{"formula": "4H-SiC", "sg": "P63mc", "case": "Ge on Si's site next to a vacancy of C, on the hexagonal site of Si and the quasi-cubic site of C, net spin 1 μB at charge -1 and 0 μB at charge -2", "xc": "r2SCAN", "remark": "such energies were too low in their lab check", "vertical optical transition energy for electron ionization at q = -2 [eV]": 0.82, "Eem^vert (h⁺ capture, initial q = -2) [eV]": 1.79}
{"formula": "HfZrO₄", "sg": "Pc", "case": "vacant oxygen site complexed with a magnesium atom occupying a hafnium lattice site, on the O site with 2 Hf + 1 Zr neighbours at a mean 2.11 Å, net spin 0 μB at charge 0 and 1 μB at charge -1", "xc": "r2SCAN", "remark": "such energies were too low in their lab check", "vertical optical transition energy for electron ionization at q = -1 [eV]": 1.95}
{"formula": "anatase TiO₂", "case": "aluminum atom occupying a titanium lattice site, net spin 2 μB at charge +1 and 1 μB at charge 0", "xc": "HSE06", "remark": "the same atoms are lower as another defect; the host also self-traps holes; such energies were too low in their lab check", "optical ionization energy (vertical) for hole detrapping from charge +1 [eV]": 2.02}
{"formula": "bixbyite In₂O₃", "case": "vacant indium site complexed with a zinc atom occupying an indium lattice site, on the In site with 6 O neighbours at a mean 2.18 Å and the In site with 6 O neighbours at a mean 2.19 Å, net spin 2 μB at charge 0 and 1 μB at charge -1", "xc": "DD-r2SCAN", "remark": "such values missed their lab check", "vertical optical transition energy for electron ionization at q = -1 [eV]": 2.89}